When L21 GaVNi2 is calculated with r²SCAN, the mismatch between the occupied Ni d states and those of Pd is 0.51 eV.

When Ni2SbTe2 (P63/mmc) is calculated with r²SCAN+rVV10, the mismatch between the occupied Ni d states and those of Pd is 0.64 eV.

We ran r²SCAN+rVV10 on Ni2NbSi2 (I4/mmm) and found that its mismatch between the occupied Ni d states and those of Pd is 0.26 eV.

When Ni4ZrAs2 (P4_2/mnm) is calculated with r²SCAN, the mismatch between the occupied Ni d states and those of Pd is 0.47 eV.

When VNiAs2 (Pnma) is calculated with r²SCAN, the mismatch between the occupied Ni d states and those of Pd is 0.37 eV.

When Ni2TiSi2 (I4/mmm) is calculated with r²SCAN, the mismatch between the occupied Ni d states and those of Pd is 0.30 eV.

We ran r²SCAN+rVV10 on Ni2Re2W (Cmcm) and found that its mismatch between the occupied Ni d states and those of Pd is 0.35 eV.

When Ni3Si (Fm-3m) is calculated with r²SCAN, the mismatch between the occupied Ni d states and those of Pd is 0.33 eV.